According to GGA-PBE, BiGa (R$\bar{3}$m) (remark: doubtful: it includes the strain energy of another functional's geometry) has a total energy with respect to the CsCl structure type of 31.12 meV atom⁻¹. At the GGA-PBEsol level, CHfSiW (R3m) shows an average volume per atom of 14.0 Å3/atom.